Simulation summary

Calculations on a Mg$_2$NSc$_6$(311) slab (space group Fm-3m) with r²SCAN yield a work function of 3.26 eV. With r²SCAN, we obtain for a LaNaPb$_2$(311) slab (space group P4/mmm) a work function of 2.99 eV. With r²SCAN, we obtain for a TiSi2-type Ge$_2$Ti(011) slab a work function of 4.31 eV. Calculations on a GeSnTb(041) slab (space group Cmcm) with r²SCAN+rVV10 yield a work function of 4.39 eV. With r²SCAN, we obtain for an OZr$_3$(10-10) slab (space group R-3c) a work function of 3.08 eV. Calculations on an AlPtY(100) slab (space group Pnma) with r²SCAN yield a work function of 2.77 eV. With r²SCAN, we obtain for a Hf$_5$Se$_4$(210) slab (space group I4/m) a work function of 3.39 eV. Calculations on the (010) surface of Sc6Ni5Ru (space group Cmmm) (no spin) with r²SCAN yield a work function of 3.68 eV. In experiments on the (110) surface of Au (Fm-3m), the work function is 5.2 eV (fcc, single crystal, (110) face). With RPBE, we obtain for a fcc Au(110) slab a work function of 4.86 eV. Measurements on Cr2B (Fddd) find a work function of 2.46 eV (extrapolated to 0 K from linear high-temperature dependence). With r²SCAN, we obtain for the (011) surface of Cr2B (space group Fddd) a work function of 4.02 eV. Calculations on a Gd$_3$Pd$_4$Si$_4$(114) slab (space group Immm) with r²SCAN+rVV10 yield a work function of 4.01 eV. Calculations on a Bi$_3$Se$_2$Te$_2$(100) slab (space group C2/m) with r²SCAN+rVV10 yield a work function of 3.89 eV. With PBEsol, we obtain for a Pb$_3$Sc$_5$(11-22) slab (space group P6$_3$/mcm) a work function of 3.71 eV. With r²SCAN, we obtain for an Au$_4$Tm(231) slab (space group I4/m) a work function of 4.52 eV. With r²SCAN, we obtain for a Ge$_2$Sc$_3$(221) slab (space group P4/mbm) a work function of 3.72 eV. Calculations on a Pd$_2$Si$_2$Zr(102) slab (space group I4/mmm) with r²SCAN yield a work function of 4.20 eV.